crystal, system, functional, pre-kick mean Si-Ti bond length to the surface [angstrom], average Si-Si bond length to the surface before the kick [angstrom], net Bader charge of the kicked silicon atom prior to recoil [e], "avg. Bader charge (bonded Si neighbors, pre-kick) [e]", "avg. Bader charge (bonded Ti neighbors, pre-kick) [e]"
bare C54-TiSi2(001), "recoil ejection of Si from the surface, kick along the outward normal to the Si atom, which has 4 Si-Ti and 3 Si-Si bonds to the surface and is outermost, 1.57 nm² cell at 0 K", r2SCAN, 2.71, 2.60, -0.56, -0.60, 1.18